Calculated properties

Calculations on Co$_{4}$Pd$_{3}$ (space group I4/mmm) with PET-OMat-S (machine-learned potential) yield a softest optical mode frequency at q = 0 (negative if unstable) of 77.38 cm^-1.

With PBEsol, we obtain for CaSnS$_{2}$ (space group P4/nmm) (initial space group: Pmn21) a Hill shear modulus of 31.96 GPa, an E$_{VRH}$ of 81.42 GPa, an elastic stiffness coefficient c$_{11}$ of 108.8 GPa, an elastic stiffness coefficient c$_{12}$ of 55.29 GPa and an elastic stiffness coefficient c$_{13}$ of 19.51 GPa.

Calculations on MnGa$_{4}$ (space group Im$\bar{3}$m) (+1.5% [110]/[001] shear strain) with LDA (remark: not the ground state) yield a magnetization M of 0.08 μB per atom.

Calculations on C$_{5}$H$_{5}$Cl$_{3}$Ti (space group P2$_{1}$/m) (under an applied pressure of 2 GPa) with HSE06+D3(BJ) yield a calculated band gap of 3.72 eV.

With HSE06, we obtain for In$_{8}$Pb$_{2}$AsP$_{3}$ (space group Pm) a calculated band gap of 0.00 eV.

With PET-OMAD-S (machine-learned potential), we obtain for Cu$_{6}$S$_{5}$Se (space group R3m) a Hill shear modulus of 16.66 GPa, an E$_{VRH}$ of 47.09 GPa, an elastic stiffness coefficient c$_{11}$ of 110.3 GPa, an elastic stiffness coefficient c$_{12}$ of 80.27 GPa, an elastic stiffness coefficient c$_{13}$ of 74.68 GPa and an elastic stiffness coefficient c$_{33}$ of 131.3 GPa.

With PBEsol, we obtain for Mg$_{4}$Sn$_{2}$S$_{3}$Se$_{3}$ (space group Cm) (remark: doubtful) a m$_{e}$* of 0.19 m₀.

With PBEsol, we obtain for Ni7CuN2 (space group P4/mmm) a mean atomic volume of 10.0 A^3/atom.